Simulation summary

r²SCAN+rVV10 run on wurtzite-type AlN with beryllium substituted on 4.17% and titanium on 4.17% of the cation sites, no applied stress, one SQS realization with cell contents Al44Be2Ti2N48 finished: √(C33^D/ρ) = 10.86 km/s
LAK on r²SCAN geometries run on amorphous indium gallium zinc oxide with an atomic ratio of In:Ga:Zn = 3:2:1, O atom (bonded to 3 In and 1 Zn; 3.44 Å from the defect) at interstitial H (charge +1; as a hydroxyl; nearest metals Zn at 2.4 Å, In at 2.6 Å, Zn at 2.8 Å, Ga at 3.2 Å and Ga at 3.4 Å) (remark: such values missed their lab check; a learned potential made the glass) finished: ¹⁷O quadrupolar coupling constant C_Q = 3.14 MHz
r²SCAN+rVV10 run on fluorinated m-ZrO2(-111) with 18.0 F/nm², reaction Zr(DME)* + 4 F* → Zr vacancy + ZrF4(DME)(g) (DME = 1,2-dimethoxyethane) at a top Zr atom (originally bonded to 6 F; already out on the surface, 6.4 Å from its lattice site), on a reconstructed surface, cell area 1.33 nm² (remark: not checked against measurements; includes a rearrangement of the surface; the surface has many rebuilt forms, and lower ones may exist; the surface is metastable, as it has a lower form) finished: E_des of the etch product = 3.52 eV
r2SCAN run on monoclinic HfO2, space group P21/c, with Ca on 6.25% and W on 6.25% of cation sites, no applied stress, one SQS realization with cell contents Hf28Ca2W2O64 (remark: not checked against measurements) finished: calculated energy band gap (counting any defect levels) = 2.79 eV
HSE06 run on h-BN (space group P63/mmc), O on N's site, net spin 0 μB at charge +1 and 1 μB at charge 0 (remark: the carrier changes its orbital on the way; such barriers missed their lab check, and real ones can be far lower) finished: classical h⁺ capture barrier (CCD curve crossing, q_initial = 0) = 2.12 eV
HSE06 run on monoclinic hafnium oxide (space group P2_1/c, no. 14), H interstitial defect paired with Ti replacing Hf (H_i–Ti_Hf), M_tot = 0 μ_B at q = -1, M_tot = 1 μ_B at q = -2, metastable state at q = -2 (remark: one charge is never the lowest (negative U); the pair isn't bound at some charges; such barriers missed their lab check, and real ones can be far lower) finished: height of the crossing point above the initial-state minimum in the configuration coordinate diagram, electron capture at q = -1 = 0.00 eV, Marcus barrier for electron capture in charge state -1 = 0.00 eV
LDA run on bilayer of GaSe-type GaInS2 (S-Ga-In-S from the bottom) on ZrS2 in AbC AbbA stacking, stacking notation starts at the bottom, capitals mark anions, common in-plane lattice imposed on the layers (remark: not checked against measurements) finished: VBM energy with the top-side vacuum level set to zero = -6.625 eV, conduction band minimum relative to the top vacuum level = -5.920 eV
RPBE//r²SCAN+rVV10 run on amorphous InGaZnO4 surface with an OH density of 6.9 nm⁻², reaction O-HfCl3* + H2O → O-HfCl2(OH)* + HCl (co-reactant's ligand exchange; following O-H* + HfCl4 → O-HfCl3* + HCl; the grafted Hf is bonded to one O and one OH of the surface), lateral cell area of 1.16 nm² (remark: r2SCAN+rVV10 missed its lab check on barriers; a higher saddle may lie on the way; one patch of a glass that a learned potential made; other bonds change too; the reference surface relaxed to a lower form; the saddle may be that of another motion) finished: Ea, largest rise from a local minimum to a saddle point = 1.17 eV, transition state energy with respect to the isolated reactants = 0.57 eV, maximum uphill energy along the full pathway through desorption, from any state to any later one = 1.17 eV